Simulation summary

monoclinic Ca2ZnSb2 (calcium zinc antimonide) (C2/m), +1% biaxial strain in the (010) plane
functional: DFT-HSE06
volume: 28.1 Å³/atom

tetragonal SmAu2Ge2 (samarium gold germanide) (I4/mmm)
functional: PET-OMat-S (machine-learned potential)
volume: 20.6 Å³/atom

rhombohedral RbPbCl3 (rubidium lead trichloride) (R-3)
functional: DFT-r2SCAN
volume: 36.4 Å³/atom

PtSiGe (P42/mmc)
functional: DFT-r2SCAN
volume: 17.1 Å³/atom

monoclinic CoRhAs2 (cobalt rhodium arsenide) (P2_1/m)
functional: DFT-PBEsol
volume: 14.1 Å³/atom

monoclinic intermetallic Cd4Pd6SnPb (C2/m)
functional: DFT-r2SCAN
volume: 17.6 Å³/atom

tetragonal Lu4SbSe3 (I4/mmm)
functional: DFT-HSE06
volume: 23.8 Å³/atom

monoclinic Al2Li2SiS6 (Cc)
functional: DFT-HSE06
volume: 20.7 Å³/atom

tetragonal AgCsBr2I (I4/mmm)
functional: DFT-PBEsol
volume: 32.8 Å³/atom

rhombohedral Pb5SnZnSe7 (lead tin zinc selenide) (R3m), at 1.5 GPa
functional: DFT-r2SCAN
volume: 26.8 Å³/atom

Sc4P3S (Cmmm)
functional: BEEF-vdW
volume: 18.6 Å³/atom

MoW3Te8 (P-1)
functional: rVV10
volume: 27.0 Å³/atom